PBEsol run on TaNb3O8 (space group Cmmm), (010) surface, 3.5 Å film finished: surface energy = 1.38 J/m²
PBEsol run on La2CdSnO6 (space group P21/c), (001) surface, 12.0 Å film finished: surface energy = 0.88 J/m²
PBEsol run on monoclinic In4AlP2As3(1 0 0) surface (space group C2), d_slab = 14.0 Å finished: surface energy = 0.87 J/m²
r²SCAN run on trigonal Ge4Si3C(11-20) surface (space group P3m1), d_slab = 3.7 Å finished: surface energy = 0.62 J/m²
rev-vdW-DF2 run on theta-TaN(11-20) surface (space group P-6m2), d_slab = 5.9 Å (remark: doubtful: it includes the strain energy of another functional's geometry) finished: surface energy = 3.46 J/m²
SevenNet-l3i5 (machine-learned potential) run on rhombohedral CsBiF6(11-20) surface (space group R-3), d_slab = 8.0 Å finished: surface energy = 0.05 J/m²
PBEsol+D3(BJ) run on orthorhombic BiSeCl(0 1 0) surface (space group Pnma), d_slab = 8.3 Å (remark: doubtful: it includes the strain energy of another functional's geometry) finished: surface energy = 0.56 J/m²
vdW-DF-C09 run on monoclinic Pt3Pd2(1 0 0) surface (space group C2/m), d_slab = 12.0 Å (remark: doubtful: it includes the strain energy of another functional's geometry) finished: surface energy = 2.25 J/m²
PBE run on orthorhombic MgCdZn2O4(0 1 0) surface (space group Amm2), d_slab = 12.0 Å finished: surface energy = 2.18 J/m²
EAM (force field) run on CrB-type ZrNi(0 0 1) surface, d_slab = 8.1 Å finished: surface energy = 2.03 J/m²
PBE run on tetragonal NiCuAl2(1 1 0) surface (space group P4/mmm), d_slab = 4.1 Å finished: surface energy = 1.27 J/m²
PBEsol run on orthorhombic NiSi(0 0 1) surface (space group Pmmn), d_slab = 9.4 Å finished: surface energy = 2.15 J/m²